DFT results

Bi4Se4IBr3 in Pm was studied in r2SCAN, where its average distance from I to its 2 nearest neighbors equals 3.230 Å and its average distance from Br to its 2 nearest neighbors equals 3.055 Å.